HSE06 predicts that the (100) surface plane of Co2NiAg in I4/mmm (7.1 Å thick) has a theoretical E_g of 0.00 eV.